Simulation summary

[r2SCAN meta-GGA] rhombohedral HfNiSi in R-3m: lattice constant a = 4.079 Å, lattice constant c = 40.47 Å